Simulation summary

When antimony at the aluminum position (Sb_Al) in Ni₂Al₃ (space group P-3m1, no. 164) (lowest-energy inequivalent site) is calculated with r2SCAN meta-GGA, the net Bader charge of antimony is -0.36 e, the Sb site moment, m(Sb) is 0 Bohr magnetons, the defect relaxation volume is 6.4 Å³, the minimum Sb-Ni distance is 2.45 Å and the minimum Sb-Al distance is 2.82 Å.
When Sb migration by the vacancy mechanism in Cu (space group Fm-3m) (on Cu's site, paired with a vacancy of Cu) is calculated with r2SCAN meta-GGA, the Q_Bader(Sb), lowest-energy state is 0.12 e, the local magnetic moment on Sb in the most stable configuration is 0 Bohr magnetons, the defect relaxation volume in the ground state is 7.1 Å³ and the shortest Sb-Cu distance in the lowest-energy state is 2.56 Å.
When Sb substituted at the Ni position in non-crystalline Ni₅₀Zr₅₀ (mean of the per-site values) is calculated with r2SCAN meta-GGA (remark: a learned potential made the glass), the Sb Bader charge is -1.48 e, the atomic volume of Sb from Bader analysis is 27.5 Å³, the magnetic moment of the antimony atom, m(Sb) is 0 Bohr magnetons and the dNN of Sb is 2.58 Å.
We ran r2SCAN meta-GGA on interstitial Sb in amorphous MoN (geometry-optimized from the largest cavities, site average) (remark: a learned potential made the glass) and found that its Bader effective charge of Sb at the easiest hop's saddle, positive for electron loss is 0.09 e, its volume of the Bader basin of Sb at the easiest hop's saddle is 22.9 Å³, its magnetic moment of Sb at the saddle point of the jump with the lowest migration barrier is 0 Bohr magnetons and its nearest-neighbor distance of Sb at the saddle point of the lowest-barrier hop is 2.28 Å.
When Sb migration by the vacancy mechanism in Ta (space group Im-3m) (on Ta's site, paired with a vacancy of Ta) is calculated with r2SCAN meta-GGA, the q_Bader(Sb) at the transition state is -1.08 e, the magnetic moment of Sb at the transition state is 0 Bohr magnetons, the relaxation volume ΔV_rel at the transition state is -4.7 Å³ and the nearest antimony-tantalum distance at the transition state is 2.88 Å.
We ran r2SCAN meta-GGA on an extra Sb atom in organosilicate glass (SiCOH) with one methyl group to three Si (charge +1, mean over cells' lowest sites) (remark: the glass is a bond-switching model) and found that its Sb Bader charge is 1.08 e and its total spin moment M_tot is 0.0 Bohr magnetons.
When a Sb atom (in C2H5OSb; bonded to O, and to O of the surface) of the adsorbed product of the step O-Sb(OEt)2* + H → O-Sb(OEt)* + EtOH (earlier: Sb(OEt)3 binds at O-H and loses OEt as EtOH) on α-cristobalite SiO2(101) with 4.9 single silanols per nm² (coverage 0.61 per nm²) is calculated with r2SCAN on r2SCAN+rVV10 geometries (remark: the product may have lower forms), the Sb Bader charge (ground state) is 1.29 e and the ground-state spin moment localized on Sb is 0.39 Bohr magnetons.